With r2SCAN meta-GGA, we obtain for an O atom (bonded to 4 In; 3.85 Å from the defect) at interstitial H (charge -1; as a hydroxyl; nearest metals In at 2.4 Å, In at 2.7 Å, In at 2.7 Å, In at 3.3 Å and In at 3.4 Å) in a-In-Zn-O (cation ratio In:Zn = 2:1) (remark: not checked against measurements; a learned potential made the glass; it may ionize in a larger cell; metals trap two of the electrons, and in HSE06 such forms are almost never as stable as charge +1; without the cell's charged background, about 0.2 eV higher per unit of positive charge; with the core hole its sign may differ) an initial-state O 1s binding-energy shift (relative to its element's mean in the defect-free film) of 0.29 eV and an initial-state O 1s binding-energy shift (relative to the same atom without the defect) of 0.05 eV.
With RPBE//r2SCAN+rVV10, we obtain for the reaction GaH3* → Ga vacancy + GaH3(g) at a top Ga atom (originally bonded to 5 F) on fivefold-coordinated site on GaF$_{3}$(01-12) (2.01 nm² cell) (remark: not checked against measurements; a state may be metastable) a desorption energy of the etch product of 1.17 eV.
Calculations on the recoil ejection of AlBr from the surface of initially bare Al(110), then modified (added Br: 4.4 per nm²) (kick along the outward normal to the group AlBr as a whole with ligands that it shared with its neighbours, which has 7 Al-Al and 1 Br-Al bonds to the surface and whose Al lies 2.40 Å below the highest atom, 0.90 nm² cell at 0 K) with PBEsol on r2SCAN geometries (remark: the same calculation in r2SCAN missed its lab check on differences between elements' cohesive energies) yield a frozen-atom removal energy (to take neutral AlBr far away with every atom frozen) of 2.76 eV.
With HSE06 on r2SCAN geometries, we obtain for an O atom (bonded to 2 In, 1 Ga and 1 Zn; to 1 In and 2 Ga without the defect; 2.39 Å from the defect) at an O vacancy with one H 2.3 Å away (charge -1; as H on metal; the missing O was bonded to 1 In and 2 Ga; the metals nearest to the vacant site are Ga at 1.5 Å, Zn at 1.6 Å, Zn at 2.3 Å, Ga at 2.5 Å and Ga at 3.0 Å) in InGaZnO$_{4}$ with an amorphous structure (remark: such values missed their lab check; a learned potential made the glass; metals trap two of the electrons, and in HSE06 such forms are almost never as stable as charge +1) a quadrupole coupling C_Q of ¹⁷O of -3.75 MHz.
With r2SCAN+rVV10, we obtain for planar-constrained hexagonal h-AlN with 25% of the cations replaced by Be and 25% by Sn (stress-free, one quasi-random Al24Be12Sn12N48 cell) an effective coordination number of N of 3.4 and a mean bond length of N of 1.887 Å.
With a mean-field microkinetic model on optB88-vdW//rev-vdW-DF2 (worse than guessing on published processes), we obtain for thermal ALD W on W(110), pulse sequence WOCl$_{4}$ → 1,3-cyclohexadiene (doses: 10 Pa for 2 s then 100 Pa for 10 s, with 5 s purges, chd: 1,3-cyclohexadiene) (remark: this model missed its lab check; no growth of W, with solid WCl3 favoured; that may be false, as this functional puts deposition too far uphill) a net W growth per cycle (200 °C) of 0.00 atoms/nm².
Calculations on the reaction Ge-H* + GaMe3 → Ge-Me* + GaHMe2 (ligand's swap with surface hydrogen) on germanium (100)-(2×1) surface, dimer dangling bonds each saturated by one H (1.28 nm² cell) with transition-state theory on ωB97M-V//r2SCAN+rVV10 (remark: not checked against measurements) yield a log10 of the rate constant of crossing the barrier in s⁻¹ (from the adsorbed state, 300 °C) of -0.5 and a log10 of the rate constant of crossing the barrier in s⁻¹ (from the adsorbed state, 400 °C) of 1.3.
With rev-vdW-DF2, we obtain for acac adsorbed on Al/Cu-terminated η2-CuAl(001) (axes b < c < a) (acac: acetylacetonate) a shortest bond from adsorbate O to surface Al of 1.80 Å, a longest C-C bond length within the adsorbate of 1.50 Å and a longest C-O bond length within the adsorbate of 1.29 Å.
Calculations on Sr-W co-doped Pbcn HfO$_{2}$ (3.12 cat.% Sr, 3.12 cat.% W) (stress-free, one quasi-random Hf30SrWO64 cell) with r2SCAN+rVV10 yield a volume per cation site of 36.43 Å³.
Calculations on the vapor-phase conversion of WBr5 and SiH2Cl2 into WBr4Cl and SiH2BrCl by exchange of ligands with transition-state theory with Eckart tunneling on ωB97M-V//ωB97X-D3(BJ) (remark: not checked against measurements; strong spin-orbit coupling is left out) yield a log10 of the rate constant in cm³ molecule⁻¹ s⁻¹ (100 °C, high-pressure limit) of -25.2, a log10 of the rate constant in cm³ molecule⁻¹ s⁻¹ (200 °C, high-pressure limit) of -23.2, a log10 of the rate constant in cm³ molecule⁻¹ s⁻¹ (300 °C, high-pressure limit) of -21.9 and a log10 of the rate constant in cm³ molecule⁻¹ s⁻¹ (400 °C, high-pressure limit) of -20.9.
With DD-PBE0 on HSE06 geometries, we obtain for Cd on Sn's site in rutile SnO2 in P42/mnm (charge 0, spin 1, about D2h symmetry, nucleus: Sn with 6 O at 2.06 to 2.07 Å, 4.21 Å from the atom with the most spin, mean of 8 alike) a net spin on the atom (in its Voronoi cell) of 0.000 electrons.
Calculations on the complex formed by an O vacancy and a C atom occupying an O lattice site (V$_{\mathrm{O}}$–C$_{\mathrm{O}}$) in monoclinic HfO$_{2}$ in P2$_{1}$/c (on the O site with 4 Hf neighbours at a mean 2.20 Å and the O site with 3 Hf neighbours at a mean 2.08 Å, net spin 0 μB at charge 0 and 1 μB at charge -1) with HISS (remark: such values missed their lab check) yield a vertical emission energy if radiative (electron capture at charge 0) of 0.29 eV and a vertical photoionization energy (electron release from charge -1) of 2.55 eV.
With r2SCAN+rVV10 on rev-vdW-DF2 geometries, we obtain for an ordered monolayer of the phosphonic acid C8H19O3P (R-PO(OH)2 → RPO3H* + H*, R = octyl, H* on a surface anion) on bare hexagonal La2O3(0001) (2.99 molecules per nm², 2 per cell) (remark: not checked against measurements; protons moved, so the layer isn't quite the equation's product; includes a rearrangement of the surface) a reaction energy per molecule (from the uncoated surface and the gas, negative if favourable) of -4.51 eV.
Calculations on the reaction Ga(CH3)3(g) → Ga(CH3)2* + CH3* (dissociative adsorption; Ga(CH3)2 goes to the Sb atom and CH3 to the Ga atom) at two bonded surface atoms (bare Ga and bare Sb) on clean GaSb(110) (1.58 nm² cell) with r2SCAN+rVV10 yield a Ga-Sb distance at the transition state (a bond that the reaction forms) of 2.70 Å, a C-Ga distance at the transition state (a bond that the reaction forms) of 2.08 Å, a Ga-C distance at the transition state (a bond that the reaction breaks) of 2.46 Å and a lower bound on the transition state's imaginary frequency of 28 cm-1.
Calculations on a La interstitial defect (La$_{\mathrm{i}}$) in C-type Y$_{2}$O$_{3}$ (in the lowest form on its migration path) with GGA-PBEsol (remark: not checked against measurements) yield a lowest principal value of the elastic dipole (positive if it expands the crystal) (charge +3, Fermi level at the valence band top) of 16.1 eV, a middle principal value of the elastic dipole (positive if it expands the crystal) (charge +3, Fermi level at the valence band top) of 16.7 eV and a highest principal value of the elastic dipole (positive if it expands the crystal) (charge +3, Fermi level at the valence band top) of 16.7 eV.
With r2SCAN meta-GGA, we obtain for C substituting for Si at the coincidence interface of C54 TiSi2(001) with Ta-terminated WC-type TaN(0001) (substituting on the most compressed Si site, one solute atom per 1.38 nm², matched at 7:19 surface cells, rotated by 4.2°, TaN strained by -1.2% and -1.8%, with a the shortest axis and c the longest) (remark: not checked against measurements; an idealized interface, with no sites tried inside the TaN; the host has moments that may be an artifact) a segregation energy from its most stable form, off the lattice sites beside an empty Si site, in bulk TiSi2 (negative if bound) of -0.42 eV.
Calculations on Mg on Hf's site next to interstitial H in HfZrO4 in Pc (net spin 1 μB at charge 0 and 0 μB at charge -1, in a metastable form at charge 0) with HSE06 hybrid DFT (remark: one charge is never the lowest (negative U); such energies were too low in their lab check) yield a vertical emission energy if radiative (electron capture at charge 0) of 3.09 eV.
With r2SCAN meta-GGA, we obtain for cleavage through a sheet of Nb on Rh sites in the (111) plane of Rh in Fm-3m (4.0 Nb per nm² or 1 per 4 primitive cells of the plane, neutral cell, cut between atomic planes 2.19 Å apart) (remark: not checked against measurements; r2SCAN probably overstates the clean faces' magnetism) a change in the rigid work of separation per Nb atom (from the pure crystal's) of 0.44 eV, a peak traction (in rigid separation) of 35.2 GPa and a relative change in the peak traction (from the pure crystal's) of 2.0 %.
With DFT-LDA, we obtain for monoclinic ZrO$_{2}$, space group P21/c, with Si on 3.12% and Sn on 3.12% of cation sites (stress-free, one quasi-random Zr30SiSnO64 cell) (remark: not checked against measurements) a shortest edge of the pseudocubic cell of 5.102 Å, a middle edge of the pseudocubic cell of 5.141 Å and a longest edge of the pseudocubic cell of 5.280 Å.
Calculations on polar orthorhombic (space group No. 29) Hf$_{0.5}$Zr$_{0.5}$O$_{2}$ co-substituted with La (3.12% of cation sites) and Gd (3.12% of cation sites) plus compensating O-site vacancies (1.56% of O sites) (stress-free, one quasi-random Hf15Zr15LaGdO63 cell, uniform polarization reversal with the polar and spacer layers swapping roles) with GGA-PBEsol (remark: the same calculation in r2SCAN+rVV10 missed its lab check; real films switch at far lower fields) yield an intrinsic coercive field from the path's steepest slope (forward) of 9.9 MV/cm and an intrinsic coercive field from the path's steepest slope (backward) of 9.6 MV/cm.
With r2SCAN meta-GGA, we obtain for an Al atom (bonded to 4 O at 1.73 to 1.98 Å; 2.1 Å from the defect's centre; 3.6 Å into the amorphous Al2O3 from the electrode's outer plane) at an O vacancy (2.1 Å into the amorphous Al2O3 from the electrode's outer plane) in a stack of amorphous Al2O3 between TiN(001) electrodes with 5.2 more O per nm² (remark: one small model of the interface; the stack has a lower, rebuilt form) a Bader charge of Al (ground state) of 2.57 e and a gain of electrons on the atom with a core hole (in the bands within about 1 eV of the Fermi level) of 0.18.
With HSE06 on r2SCAN geometries, we obtain for an O atom (bonded to 2 In and 2 Zn at 2.03 to 2.20 Å) in a-In-Zn-O (cation ratio In:Zn = 1:1) (defect-free, quenched sample 7) (remark: such values missed their lab check; a learned potential made the glass) a quadrupole coupling C_Q of ¹⁷O of -2.85 MHz.
With rev-vdW-DF2, we obtain for CHCCH on the Al/Ru-terminated (110) surface of RuAl (remark: this method missed its lab check) a formation energy (against CH4(g) and H2(g)) of 3.58 eV.
With r2SCAN meta-GGA, we obtain for an Ir atom occupying a Zr lattice site (Ir$_{\mathrm{Zr}}$) in monoclinic ZrO$_{2}$ (net spin 3 μB at charge +2 and 2 μB at charge +1) (remark: the spin is unsure; this method missed its lab check) a transition level above valence band (+2/+1) of 0.64 eV and a transition level below conduction band (+2/+1) of 3.51 eV.